DFT results

Q: What does DFT-r2SCAN give for Li<sub>2</sub>NbO<sub>4</sub>Ta (Pmma)?
A: The ΔE<sub>f</sub> is -2.6 eV/atom.

Task: estimate the vdW-DF-cx result for TiTe5 (Cmcm).
Answer: ΔE<sub>f</sub> -0.4 eV/atom

Task: estimate the DFT-r2SCAN result for Ca<sub>2</sub>InLuSe<sub>4</sub> (Cmmm).
Answer: ΔE<sub>f</sub> -1.9 eV/atom

Task: estimate the DFT-r2SCAN result for FeCo14Ge (P4/mmm).
Answer: ΔE<sub>f</sub> 0.0 eV/atom

Task: estimate the r2SCANh result for Pb3Bi2Te6 (C2/m).
Answer: ΔE<sub>f</sub> -0.4 eV/atom

Q: What does DFT-r2SCAN give for In<sub>2</sub>Sn (P-3m1)?
A: The ΔE<sub>f</sub> is 0.1 eV/atom.

Task: estimate the r2SCAN+rVV10 result for Ba<sub>3</sub>Hf<sub>2</sub>KNb<sub>2</sub>O<sub>12</sub> (P-4m2).
Answer: ΔE<sub>f</sub> -3.4 eV/atom

Q: What does DFT-HSE06 give for BBe<sub>18</sub>CuS<sub>4</sub>Se<sub>16</sub> (P-42m)?
A: The ΔE<sub>f</sub> is -0.9 eV/atom.

Task: estimate the r2SCAN+rVV10 result for Re2C (P63/mmc).
Answer: ΔE<sub>f</sub> 0.1 eV/atom

Task: estimate the DFT-r2SCAN result for Ni<sub>2</sub>Pd<sub>3</sub> (P4/m).
Answer: ΔE<sub>f</sub> 0.0 eV/atom

Q: What does r2SCAN+rVV10 give for As<sub>2</sub>GaGe<sub>2</sub>LiSi<sub>5</sub> (P3m1)?
A: The ΔE<sub>f</sub> is -0.2 eV/atom.

Task: estimate the DFT-r2SCAN result for La<sub>12</sub>O<sub>42</sub>TiV<sub>13</sub> (P1).
Answer: ΔE<sub>f</sub> -3.3 eV/atom